Crystal & Space group & System & observed & Method & Remark & Result \\
\hline
ZrMoN2 & R-3m & - & - & LAK & - & density of states within about 0.2 eV of the Fermi energy 0.504 states/eV per atom; ⟨v$_{F}$⟩ 4.876 10⁵ m/s \\
GaB$_{3}$As$_{2}$Sb$_{2}$ & P3m1, No. 156 & +0.8% uniaxial strain along [0001] & - & DFT (PBE) & - & density of states within about 0.2 eV of the Fermi energy 0.045 states/eV per atom \\
La$_{2}$TiRuO$_{6}$ & P4/mmm, No. 123 & at 8 GPa & - & SCAN & - & density of states within about 0.2 eV of the Fermi energy 0.247 states/eV per atom \\
AgIn & Pm, No. 6 & +1.6% biaxial strain in the (001) plane & - & revTPSS & - & density of states within about 0.2 eV of the Fermi energy 0.316 states/eV per atom \\
CoRuGeSi & Pmm2 & on the lattice of CoNiGeSi & - & LAK & - & density of states within about 0.2 eV of the Fermi energy 0.602 states/eV per atom; ⟨v$_{F}$⟩ 2.869 10⁵ m/s; spin polarization P close to the Fermi level -42.56 %; largest single-site spin moment (m$_{max}$) 1.201 μB \\
VSnSe$_{4}$ & P$\bar{3}$m1, No. 164 & +2.25% biaxial strain in the (0001) plane, other dimensions held & - & PBE+D3(BJ) & - & density of states within about 0.2 eV of the Fermi energy 0.529 states/eV per atom; spin polarization P close to the Fermi level 73.51 %; largest single-site spin moment (m$_{max}$) 1.363 μB; strain energy E$_{s}$ 9.067 meV atom⁻¹; mean in-plane stress σ$_{∥}$ (positive = tensile) 2.747 GPa \\
HfB$_{2}$ & P6/mmm, No. 191 & on the lattice of AlB2 & unstrained HfB2 (P6/mmm): Young's modulus 520 GPa (approximate value); unstrained HfB2 (hexagonal, P6/mmm): shear modulus 236 GPa (average shear modulus) & r2SCAN meta-GGA & - & density of states within about 0.2 eV of the Fermi energy 0.085 states/eV per atom; Hill shear modulus 375.4 GPa; polycrystalline Young's modulus (Hill) 886.5 GPa; C$_{11}$ 955.4 GPa; C$_{12}$ 157.3 GPa; C$_{13}$ 291.8 GPa \\
LiGaGe & P6$_{3}$mc, No. 186 & +2% biaxial strain in the (0001) plane & - & DFT (PBEsol) & doubtful & density of states within about 0.2 eV of the Fermi energy 0.110 states/eV per atom \\